WReTe₂ (No. 174) by r²SCAN+rVV10 -> volume 27.0 Å³ per atom
RbB₂F₇ (No. 3) by r²SCAN+rVV10 -> volume 15.4 Å³ per atom
NbIrSb (No. 216) by r²SCAN -> volume 20.1 Å³ per atom
BaIr₂BP (No. 129) by r²SCAN -> volume 18.7 Å³ per atom